BaAg₂GeSSe₃ (No. 1), under uniaxial strain of +1% in the [100] direction / DFT (PBEsol) / lowest zone-center optical phonon frequency (negative if imaginary): 30.48 cm^-1